DFT results

According to hybrid DFT (HSE06), the (111) K$_2$NaFeO$_3$ surface (space group Cmme) (outermost layer KNa, subsurface O, from the bulk band edges) has a CBM depth below vacuum of 0.1 eV.
At the hybrid DFT (HSE06) level, the (20-1) Nd$_3$Si$_2$S$_8$Br surface (space group C2/c) (outermost layer S, subsurface S, S and S, from the bulk band edges) (remark: 4f levels left out) shows a CBM depth below vacuum of 3.5 eV.
At the hybrid DFT (HSE06) level, the (110) HfTi$_2$Pd$_4$Sb$_4$ surface (space group I-42m) (outermost layer Pd, subsurface Ti$_2$Sb$_2$, from the bulk band edges) shows a CBM depth below vacuum of 3.6 eV.
According to hybrid DFT (HSE06), the (0001) BaPdWO$_6$ surface (space group P312) (outermost layer a half layer of Ba, subsurface 3 O, from the bulk band edges) has a CBM depth below vacuum of 1.6 eV.
At the r²SCAN+U level, the (100) lithium manganese(III,IV) oxide surface (space group C2/m) (outermost layer Mn$_2$O$_4$, subsurface Li, from the bulk band edges) shows a CBM depth below vacuum of 5.6 eV.
According to hybrid DFT (HSE06), the (010) Tl$_3$SbS$_4$ surface (space group P-1) (outermost layer Tl, subsurface S, from the bulk band edges) has a CBM depth below vacuum of 3.1 eV.
At the hybrid DFT (HSE06) level, the (1-11) SrAg$_2$SnSe$_3$S surface (space group P1) (outermost layer SeS, subsurface SrAg$_2$Sn, from the bulk band edges) shows a CBM depth below vacuum of 4.5 eV.
According to hybrid DFT (HSE06), the (112) surface of Ag2HgGeS4 (space group I-42m) (ending in S over Ag2HgGe, from the bulk band edges) has a CBM depth below vacuum of 6.0 eV.
According to hybrid DFT (HSE06), the (10-14) LiZr$_2$(AsO$_4$)$_3$ surface (space group R-3c) (outermost layer O, subsurface ZrO, from the bulk band edges) has a CBM depth below vacuum of 2.2 eV.
At the hybrid DFT (HSE06) level, the (11-1) SrV(AsO$_4$)$_2$ surface (space group C2/m) (outermost layer O, subsurface As, O and O, from the bulk band edges) shows a CBM depth below vacuum of 5.3 eV.
According to hybrid DFT (HSE06), the (001) NiTi$_2$O$_5$ surface (space group Cmcm) (outermost layer NiO, subsurface O, from the bulk band edges) has a CBM depth below vacuum of 2.5 eV.
At the DFT (r2SCAN) level, the (100) surface of ZnO (space group F-43m) (ending in half a plane of Zn over O, from the bulk band edges) shows a CBM depth below vacuum of 4.2 eV. Experiment gives ZnO (P63mc) an electron affinity of 4.3 eV (quoted as conduction band energy).